{"compound": "Al₅Pd₁₃", "space_group": "C2/m", "method": "r²SCAN", "volume per atom [Å^3/atom]": 14.4}
{"compound": "AsBr₄Ca₈P₃", "space_group": "R3̄m", "method": "HSE06", "computed SOC-corrected band gap [eV]": 2.18}
{"compound": "LaNiRu", "space_group": "Imma", "method": "r²SCAN", "computed energy band gap [eV]": 0.00}
{"compound": "C12H12NaO12Tb", "space_group": "C2221", "method": "r2SCAN+rVV10 shifted to the HSE06 gap", "long-wavelength refractive index": 1.68, "ion-clamped dielectric constant": 2.82, "optical constant n at 589 nm": 1.71, "optical anisotropy Δn in the long-wavelength limit": 0.205, "birefringence value (Δn) at λ = 589 nm": 0.243, "Abbe coefficient": 26}
{"compound": "CaCd₂Pb₂Sr", "space_group": "P3m1", "method": "r²SCAN", "ΔH_f [eV/atom]": -0.54}
{"compound": "Ag₄In₃Mg₂", "space_group": "R3̄m", "method": "r²SCAN", "Fermi-level DOS projected onto Ag 4d orbitals (per eV per Ag atom)": 0.033, "Fermi-level DOS projected onto In 5s orbitals (per eV per In atom)": 0.059, "Fermi-level DOS projected onto In 5p orbitals (per eV per In atom)": 0.36}
{"compound": "Au₄CdK₂S₄", "space_group": "Ibam", "method": "r²SCAN", "occupation n_3p per K atom": 6.0, "centroid of the occupied K 3p PDOS (E_VBM = 0) [eV]": -13.67, "occupation n_4d per Cd atom": 10, "centroid of the occupied Cd 4d PDOS (E_VBM = 0) [eV]": -8.12, "occupation n_5d per Au atom": 9.6, "centroid of the occupied Au 5d PDOS (E_VBM = 0) [eV]": -3.01}
{"compound": "AgAl₃Pt₄Y₂", "space_group": "P4̄m2", "method": "r²SCAN", "remark": "metallic, and in good metals electrons carry most of the heat", "Pugh's ratio B/G": 4.16, "v_l [km s⁻¹]": 4.17, "transverse elastic wave velocity v_t [km s⁻¹]": 1.78, "Debye velocity [km s⁻¹]": 2.01, "Θ_D [K]": 226, "κ_L,min [W/m-K]": 0.61}
{"compound": "AsLa₂P", "space_group": "R3̄m", "method": "r2SCAN+rVV10", "Pugh's ratio B/G": 1.61, "v_l [km s⁻¹]": 4.95, "transverse elastic wave velocity v_t [km s⁻¹]": 2.89, "Debye velocity [km s⁻¹]": 3.20, "Θ_D [K]": 312, "κ_L,min [W/m-K]": 0.64}
{"compound": "ZrRu3Ga2", "space_group": "P-3m1", "method": "r²SCAN", "d_NN(Ru–Ga) [Å]": 2.59, "d_NN(Zr–Ru) [Å]": 2.64}
{"compound": "MnO₈V₃", "space_group": "C2", "method": "r2SCAN+U", "hole eff. mass (b direction) [m_0]": 3.4, "hole effective mass along the a axis [m_0]": 3.7}
{"compound": "Ca₂O₆SbTl₃", "space_group": "C2/m", "method": "r²SCAN", "occupation n_5p per Sb atom": 1.1, "centroid of the occupied Sb 5p PDOS (E_VBM = 0) [eV]": -4.15, "occupation n_2p per O atom": 5.1, "centroid of the occupied O 2p PDOS (E_VBM = 0) [eV]": -2.03}
{"compound": "HoCoIn5", "space_group": "P4/mmm", "method": "r²SCAN", "bare conduction-electron plasma energy E_p [eV]": 4.41, "minimum unscreened plasma energy over polarizations [eV]": 3.52, "lowest plasmon frequency [eV]": 12.59, "α_s (opaque sample) [%]": 39, "daylight transmittance of a 10 nm film [%]": 12, "spectral width of the indefinite-permittivity range [eV]": 0.00}
{"compound": "Cr₂F₆Sr", "space_group": "C2/m", "method": "HSE06", "computed energy band gap [eV]": 3.91}
{"compound": "Al₆CrNi₅", "space_group": "Cmmm", "method": "r²SCAN", "volume per atom [Å^3/atom]": 12.2}
{"compound": "HgI₆In₂U", "space_group": "P1", "method": "r2SCAN+U shifted to the HSE06 gap", "refractive index at 589 nm in a direction 31° from the a axis": 2.37, "n(589 nm) at 58° from the b axis": 2.46, "refractive index at 589 nm normal to the ab plane": 2.52}
{"compound": "BaF₁₂Ir₂", "space_group": "P1̄", "method": "r2SCAN+rVV10", "Ir spin moment magnitude (with SOC) [μB]": 0.74}
{"compound": "Ba₃P₃Sc", "space_group": "Pnma", "method": "r2SCAN+rVV10", "ΔH_f [eV/atom]": -1.39}
{"compound": "C28H40Cl4N2Nb", "space_group": "P1", "method": "r2SCAN+rVV10", "hole eff. mass (3° from a) [m_0]": 7.6}
{"compound": "Br₂H₃I", "space_group": "Cmc2₁", "method": "r2SCAN+rVV10", "⟨V_Bader⟩(H) [Å3]": 6.1, "⟨V_Bader⟩(I) [Å3]": 46.0, "⟨V_Bader⟩(Br) [Å3]": 39.5}
{"compound": "CuGaPd₄", "space_group": "Cmmm", "method": "r²SCAN", "zz component of the Cu electric-field-gradient tensor in its principal axis system [×10²¹ V/m²]": -1.88, "asymmetry parameter of the electric field gradient at Cu": 0.20, "magnitude of the Cu quadrupole coupling constant [MHz]": 9.98, "highest zero-field quadrupole resonance frequency of the Cu nuclei [MHz]": 5.02, "zz component of the Ga electric-field-gradient tensor in its principal axis system [×10²¹ V/m²]": -1.24, "asymmetry parameter of the electric field gradient at Ga": 0.07}
{"compound": "Br₂HfS₂", "space_group": "P1̄", "method": "r2SCAN+rVV10", "⟨V_Bader⟩(Hf) [Å3]": 12.2, "⟨V_Bader⟩(S) [Å3]": 25.5, "⟨V_Bader⟩(Br) [Å3]": 32.7}
{"compound": "HO₅PV", "space_group": "P1̄", "method": "r2SCAN+U", "distance to the convex hull [meV atom⁻¹]": 11, "density [g/cc]": 3.20}
{"compound": "AgGeSr₂", "space_group": "P2₁/m", "method": "r²SCAN", "occupation n_4d per Ag atom": 9.9, "occupied Ag 4d band center relative to the Fermi level [eV]": -4.95, "occupation n_4s per Ge atom": 1.7, "occupied Ge 4s band center relative to the Fermi level [eV]": -7.96, "occupation n_4p per Ge atom": 4.1, "occupied Ge 4p band center relative to the Fermi level [eV]": -1.45}
{"compound": "C₂NbZr", "space_group": "P4/mmm", "method": "r²SCAN", "occupation n_4d per Zr atom": 2.8, "occupation n_4d per Nb atom": 3.8, "occupation n_2p per C atom": 3.3, "occupied C 2p band center relative to the Fermi level [eV]": -3.74}
{"compound": "Mg6Pt5Ag", "space_group": "P2/m", "method": "r²SCAN", "absorptive part of the interband relative permittivity at 3 eV": 8.7, "absorptive part of the interband relative permittivity at 5 eV": 4.5}
{"compound": "CaCo₂Ga₉", "space_group": "P6/mmm", "method": "r²SCAN", "ω_p [eV]": 3.48, "RMS Fermi velocity [×10⁵ m/s]": 7.26, "product of electrical resistivity ρ and carrier mean free path λ [×10⁻¹⁶ Ω m²]": 30.7, "lowest plasma frequency ω_p [eV]": 3.27, "maximum plasma frequency [eV]": 3.86, "resistivity–mean free path product along the best axis [×10⁻¹⁶ Ω m²]": 25.3}
{"compound": "Tm5Ru2", "space_group": "C2/c", "method": "r²SCAN", "real part of the dielectric constant at a wavelength of 633 nm": 3.5, "imaginary part of the relative permittivity at 633 nm": 21}
{"compound": "RhTi₂Zn", "space_group": "P4/mmm", "method": "r²SCAN", "d_NN(Ti–Rh) [Å]": 2.69, "d_NN(Ti–Zn) [Å]": 2.69}
{"compound": "AlCaPt₂Sn", "space_group": "P4/nmm", "method": "r²SCAN", "density of states at the Fermi level [per eV per atom]": 0.53}
{"compound": "Li₃Se₈Tm₃Zr", "space_group": "R3̄m", "method": "r²SCAN", "electron eff. mass (ab plane) [m_0]": 0.61, "electron effective mass along the c axis [m_0]": 1.1}
{"compound": "Cs6WCl12", "space_group": "R-3", "method": "r2SCAN+rVV10", "ΔH_f [eV/atom]": -1.78}